Computed values

Q: What does r2SCAN give for an In atom (bonded to 5 O; 3.01 Å from the defect) at an O vacancy (charge 0; the missing O was bonded to 1 In and 2 Ga; nearest metals Ga at 1.9 Å, In at 2.2 Å, Ga at 3.0 Å, In at 3.0 Å and Zn at 3.5 Å) in amorphous InGaZnO4 (remark: not checked against measurements; a learned potential made the glass; includes a lasting rearrangement of the glass; with the core hole its sign may differ)?
A: The initial-state contribution to the In 1s binding energy shift from the average over In atoms in the defect-free film is -0.13 eV and the initial-state ΔBE(In 1s) vs. the same atom without the defect is -0.07 eV.